Q: What does hybrid DFT (HSE06) give for a platinum-on-iridium substitution (site 1 of 2) in W-Ir-Co compound W2Ir3Co3 (Amm2, no. 38) (1/12 substitution)?
A: The near-Fermi-level density of states (DOS, window half-width ≈ 0.4 eV) is 0.345 states/eV per atom, the spin polarization near EF is 28.62 %, the net spin magnetization integrated over the cell is 17.23 Bohr magnetons and the largest atomic spin magnetic moment is 1.950 Bohr magnetons.

Task: estimate the DFT (PBEsol) result for cesium silver fluoride (CsAgF3) (I4/mcm, no. 140).
Answer: near-Fermi-level density of states (DOS, window half-width ≈ 0.4 eV) 0.254 states/eV per atom